Computed values

compound	symmetry	system	functional	result
CsRbGd2S4	P-6m2	recoil-free γ-ray resonance absorption by gadolinium-155	r2SCAN+rVV10	Gd isomer shift relative to the SmPd3 source 0.51 mm/s; nuclear quadrupole coupling constant of gadolinium 2.29 mm/s; electric field gradient Vzz at Gd 5.20 ×10²¹ V/m²; EFG asymmetry (Gd) 0.01
SrLa5	P4/mmm	-	r2SCAN meta-GGA	unscreened Drude plasma frequency ħω_p 2.13 eV; lowest principal unscreened plasma frequency 0.85 eV; lowest volume plasmon energy Ep 9.23 eV; −ε1/ε2 at 633 nm 0.44; absorptance averaged over the solar spectrum in the opaque limit 35 %; daylight transmission at 10 nm thickness 23 %
Y2Mo3Ge4	P21/c	-	r2SCAN meta-GGA	Y-4d N(EF) per eV per Y atom 0.19; Mo-4d N(EF) per eV per Mo atom 0.77; Ge-4s N(EF) per eV per Ge atom 0.007; Ge-4p N(EF) per eV per Ge atom 0.081
K2Mo2O5(SeO3)2	Pnma	-	r2SCAN meta-GGA	CBM effective mass 5.80 mₑ